Simulation summary

Crystal; Symmetry; System; Functional; Remark; Ionisation energy [eV]; experiment
Zn2SeTe(010) surface; Cm, no. 8; film thickness 8.3 Å; HSE06; -; 6.01; -
Ca2CdAsBi(100) surface; Cmc21, no. 36; film thickness 4.5 Å; r2SCAN; -; 3.86; -
PtSn2S4Se2; -; neutral tin vacancy (VSn) (next to 3 S and 3 Se) in a sheet, 27-atom supercell; r2SCAN; doubtful; 6.23; -
AlGaSc2N4(010) surface; C2/m, no. 12; film thickness 6.1 Å; LDA; -; 4.32; -
SnIn2ZnSb4(100) surface; I-42m, no. 121; film thickness 9.6 Å; LDA; -; 4.84; -
Hf3Se4Te2; C2/m; sheet, 2 layers; TM; -; 4.97; -
PtS2Cl2; C2/m, no. 12; 2D sheet, 3-layer-thick film; HSE06+D3; -; 7.40; -
Y2CaSe4(110) surface; Imma, no. 74; film thickness 14.5 Å; MS1; -; 5.37; -
Ag2GeS2Te(010) surface; Imm2, no. 44; film thickness 17.8 Å; PBEsol+D3(BJ); -; 5.03; -
MgSr2S3(10-10) surface; P-3m1, no. 164; film thickness 3.5 Å; r²SCAN+D3(BJ); -; 3.72; -
Sn5S6(010) surface; C2/m, no. 12; film thickness 11.2 Å; HISS; -; 5.46; -
Cs2TlSb; Imm2; (100) surface, 13.8 Å film; HSE06; -; 2.27; -
CoSb2O6(10-10) surface; P-31m, no. 162; film thickness 9.0 Å; HSE06; not the ground state; 8.23; -
Ga6Se5S; -; 2D sheet; r2SCAN; doubtful; 6.12; -
InBiTe; Pnma; (010) surface, 8.9 Å film; r2SCAN; -; 4.68; -
PbCsAs(010) surface; R3m, no. 160; film thickness 19.6 Å; PBEsol; -; 2.90; -
scheelite-type MoBaO4(001) surface; -; film thickness 12.6 Å; v2-sregTM; -; 7.01; -
CdMgS2(010) surface; Cm, no. 8; film thickness 6.1 Å; HSE06; -; 6.66; -
NaCl-type AgF(001) surface; -; film thickness 12.2 Å; r2SCAN; -; 5.51; -
TaO2I; Cmcm; sheet, 2 layers; r²SCAN+D3(BJ); -; 5.78; -
Sc2CF2; R-3m, no. 166; 2D sheet, 3-layer-thick film; HSE12; -; 5.51; -
Cu2FeAlO4; P-3m1; (10-10) surface, 7.3 Å film; HSE06; doubtful: this k-mesh is coarse for a metal; 5.55; -
ZnBaCl4(001) surface; Pbcn, no. 60; film thickness 6.8 Å; HSE06; -; 8.79; -
Bi2CaO4; R-3m, no. 166; 2D sheet, 2-layer-thick film; r²SCAN+rVV10; -; 4.69; -
CrBaO4(001) surface; Cmcm, no. 63; film thickness 11.9 Å; v2-sregTM; -; 6.92; -
GeTe; P212121, no. 19; 2D sheet, 1 monolayer; rev-vdW-DF2; -; 4.84; -
AcSCl; F-43m; (110) surface, 7.4 Å film; HSE06; -; 5.36; -
TaCa3N3(001) surface; Cmcm, no. 63; film thickness 7.6 Å; BLYP; -; 2.07; -
Mo2S2SeTe; -; 2D sheet; r2SCAN; doubtful; 5.25; -
KLuO2; R-3m; (11-20) surface, 5.0 Å film; HSE06; -; 4.19; -
chalcopyrite ZnSiSb2(110) surface; -; film thickness 8.5 Å; MS1; -; 4.77; -
CdTe; P42/mnm; (001) surface, 11.5 Å film; vdW-DF-cx; -; 5.17; CdTe (phase not stated): ionisation energy = 5.78 eV (photothreshold)